Calculated properties

amorphous InGaZnO4 (cooled at 3 K/ps), Ga atom (neighbours O at 1.85, 1.86, 1.86 and 1.87 Å; nearest metal Zn at 2.99 Å), defect-free, quenched sample 8 | HSE06 ΔSCF on r²SCAN geometries (remark: not checked against measurements; a learned potential made the glass) | core-level Ga 2p binding-energy shift (relative to its element's mean in the defect-free film): 0.02 eV
CrB-type ZrAl in Cmcm | PBEsol + Boltzmann transport (remark: the same calculation in r2SCAN missed its lab check) | phonon-limited resistivity at 373 K (along a): 25.7 μΩ cm | phonon-limited resistivity at 373 K (along b): 72.3 μΩ cm | phonon-limited resistivity at 373 K (along c): 59.5 μΩ cm | phonon-limited resistivity at 373 K (averaged over directions): 43.1 μΩ cm
reaction Mo(CH2CHCH2)Cp(CO)2(g) + 18 H2O(g) → Mo(s) + 10 CO2(g) + 23 H2(g) | optB88-vdW//rev-vdW-DF2 (remark: this method missed its lab check, putting depositions too far uphill) | electronic reaction energy: 6.50 eV | reaction free energy with each gas at 1 bar (200 °C): -4.50 eV | reaction free energy with each gas at 1 bar (300 °C): -5.96 eV | reaction free energy with each gas at 1 bar (400 °C): -7.48 eV
gas-phase reaction In(OtBu)3 + H2S → In(OtBu)2(SH) + tBuOH | r²SCAN-D4//PBE0-D3(BJ) (remark: not checked against measurements) | reaction enthalpy at 298 K: -50.9 kJ/mol
F interstitial in amorphous In-Ga-O (In:Ga = 1:1), fluoride site at q = -1, F–In bond lengths 2.16 and 2.28 Å, Fermi level at the CBM, referenced to ½F2 | DD-PBE0 (remark: a learned potential made the glass; not checked against measurements; one site in one model) | formation energy (charge -1): -3.70 eV
bare Ru(0001), reaction Hf(NO3)4 → HfN4O12* (with its ring open) at a full inhibitor layer of acetic acid (bound by AcOH → C2H3O2* + ½ H2; 7.6 per nm²), 1.57 nm² cell, gas at 10 Pa | transition-state theory on optB88-vdW//r²SCAN+rVV10 (remark: not checked against measurements; an inhibitor lifts off the surface, over an unknown barrier; includes a rearrangement of the surface; the inhibitors move aside, over an unknown barrier; with estimated vibrations) | log10 of the reaction probability per collision (250 °C): -0.7
gaseous Ga(OEt)3⁻, doublet, anion of: triethoxogallium | ωB97X-D3(BJ) | Hirshfeld charge on the Ga atom: 0.29 e | Hirshfeld charge on each ethoxo ligand: -0.43 e | Hirshfeld spin population on the Ga atom: 0.69 | Hirshfeld spin population on each ethoxo ligand: 0.1
Sn(NEtMe)4 adsorbed on α-cristobalite SiO2(101) with 4.9 single silanols per nm², adsorbed without dissociation, 0.61/nm² | r²SCAN+rVV10 (remark: this method missed its lab check) | adsorption energy (negative if bound): -1.51 eV
zinc-blende AlP, Ga_Al, neutral point defects, number density 1·10²⁰ cm⁻³ | r²SCAN + T-matrix and Boltzmann transport (remark: this method missed its lab check) | lattice thermal conductivity at 200 K: 90.8 W/(m K) | lattice thermal conductivity at 400 K: 48.1 W/(m K) | lattice thermal conductivity at 600 K: 32.9 W/(m K)
reactant complex of the gas-phase reaction Al(CH3CH(CH3)O)(CH3)2 + Si(OH)(CH3)(OSiH3)2 → Al(OSi(CH3)(OSiH3)2)(CH3CH(CH3)O)(CH3) + CH4, singlet; second reactant: a molecular model of a silanol beside a methyl; surface modeled: a low-k organosilicate | ωB97X-D3(BJ) | entropy at 298 K and 1 bar relative to the separated reactants: -251.6 J/(mol K) | total Hirshfeld charge on the first reactant's atoms: -0.19 e
2H-S2W, Ca_W, Δμ_i = 0 for all elements, relative to the elemental phases | rev-vdW-DF2 with HSE06 band edges (remark: not checked against measurements) | formation energy with Fermi level in mid gap: 1.95 eV | most stable charge with Fermi level in mid gap: -2 e
In4AsP3 in P-43m, interstitial W, an ordered alloy | HSE06 (remark: a lower state may be missing; spin-orbit coupling matters here, and is left out; less sure for a partly filled d or f shell; this method missed its lab check) | transition level above valence band (+3/+2): 0.39 eV | transition level below conduction band (+3/+2): 0.76 eV | transition level above valence band (+2/+1): 0.76 eV | transition level below conduction band (+2/+1): 0.39 eV